Simulation summary

- hcp elemental iron, (0001) face, slab thickness = 3.8 Å: r²SCAN (remark: doubtful) density of states within about 0.2 eV of the Fermi energy 1.824 states/eV per atom
- titanium mononitride, P substitutional on N, on 1 of 16 sublattice sites: GGA-PBE unit-cell parameter a 4.304 Å, average distance from the dopant site to its 6 nearest neighbors 2.304 Å, change in average atomic volume 3.935 %
- zinc-blende mercuric telluride, (1 1 0) face, slab thickness = 11.5 Å: GGA-PBEsol conduction band minimum below the vacuum level 4.46 eV [experimental value: HgTe (F-43m): electron affinity 5.5 eV]
- monoclinic Ba2N2C2S2ICl in #6: revPBE (remark: doubtful: it includes the strain energy of another functional's geometry) excess enthalpy over a mechanical mixture of P21/m BaNCSCl and P21/m BaNCSI 11.66 meV/atom
- wolframite-type ScTaO4 in P2/c, (001) surface, 10.1 Å film: HSE03 conduction band minimum below the vacuum level 3.00 eV
- orthorhombic ordered GaTe0.5S0.5 in #31: GGA-PBE calculated energy band gap 0.82 eV
- trigonal ordered In0.5Al0.5N in #156: HSE06@PBE calculated energy band gap 2.05 eV [experimental value: In0.5Al0.5N (alloy, wurtzite, P63mc): optical gap 2.56 eV (film, sputtered on sapphire, degenerate n-type 10^20-10^21 cm-3, Burstein-Moss shifted)]
- orthorhombic Fe2Cu4PtNi in #38: DFT-LDA (remark: doubtful: it includes the strain energy of another functional's geometry) ΔEf 0.09 eV per atom
- hexagonal ferrous selenide, (11-20) face, slab thickness = 3.8 Å: GGA-PBE surface energy 0.22 J/m^2
- trigonal Cu2InGaO4 in #164, Sn substitutional on Ga, on 1 of 4 sublattice sites: PET-MAD-S 1.6 (machine-learned potential) substitution energy 1.61 eV
- α-MgPd3 in I4/mmm, neutral Pd-on-Mg antisite, 32-atom cell, Pd-rich: MACE-MPA-0 (machine-learned potential) defect formation energy -0.21 eV
- β-nickel monoaluminide, (1 1 0) face, slab thickness = 12.2 Å: GGA-PBEsol mean distance to the closest neighbouring atom 2.448 Å, slab thickness between the outermost nuclei 10.29 Å, minimum nearest-neighbour distance 2.390 Å
- NiAs-type manganese monoantimonide, (10-10) face, slab thickness = 14.2 Å: GGA-PBEsol electron work function 4.61 eV
- B2 LuAu in #221, (1 1 0) face, slab thickness = 5.0 Å: PET-MAD-S 1.6 (machine-learned potential) surface energy 1.27 J/m^2
- cubic Ti2VPt in #225, Ag substitutional on Pt, on 1 of 8 sublattice sites: GGA-PBEsol density of states within about 0.4 eV of the Fermi energy 1.022 states/eV per atom, spin polarization near EF -29.03 %, total magnetization of the cell 5.922 μ_B, highest spin moment of any atom 0.794 μ_B
- hexagonal Ta2NbN3 in #174, W substitutional on Ta (3-fold site), on 1 of 12 sublattice sites: GGA-PBEsol substitution energy 1.75 eV
- elemental silver, (1 1 0) face, slab thickness = 7.1 Å: revPBE+D3(BJ) (remark: doubtful) density of states within about 0.2 eV of the Fermi energy 0.254 states/eV per atom
- cubic V6PtSi in #200, neutral Pt-site vacancy, 32 atoms per supercell, pure elements as reference: GGA-PBE defect formation energy 4.54 eV
- NbMo3Se8 in Pmm2: r²SCAN (remark: doubtful: it includes the strain energy of another functional's geometry) ΔEf -0.79 eV per atom
- orthorhombic chromium diantimonide in #58, (0 1 0) face, slab thickness = 13.5 Å: GGA-PBEsol electron work function 4.60 eV
- Zn2SSe in P3m1, neutral F interstitial, under +3% of biaxial strain in the (0001) plane, 36-atom cell: GGA-PBEsol largest host-atom relaxation distance 0.270 Å
- monoclinic TiV3CoPd3Si4 in #6: GGA-PBEsol volume per atom 13.3 A^3/atom
- hexagonal InAu2Bi in #187, (11-20) face, slab thickness = 4.4 Å: GGA-PBE electron work function 4.04 eV
- tetragonal TaW3Si8 in #123, neutral O interstitial defect, 24-atom supercell: r²SCAN density of states within about 0.4 eV of the Fermi energy 0.177 states/eV per atom